Compound & Space group & System & Method & Result \\
\hline
tetragonal Mn2B & I4/mcm & - & r²SCAN & bulk modulus 218 GPa \\
Ca$_{15}$PbGe$_{16}$O$_{48}$ & Cm & - & r2SCANh & net moment 0.00 μB per atom \\
La3Pd4Sb4 & Immm & (107) surface & r²SCAN & surface energy 0.76 J/m² \\
Pt$_5$In & Cmmm & - & r²SCAN & volume 15.9 Å³ per atom \\
InSn2I5 & I4/mcm & - & HSE & calculated band gap 1.85 eV \\
MnBO$_3$ & C2/c & - & HSE & energy of formation -2.20 eV per atom \\
U$_2$Tc & Cmmm & (1 3 1) surface plane & r2SCAN+rVV10 & work function 3.66 eV \\
Pt$_3$Cd$_2$ & P4/m & - & r²SCAN & density 16.17 g/cm³; energy above competing phases 17 meV/atom; cohesive energy 4.16 eV/atom; states at Fermi level 0.43 per eV per atom \\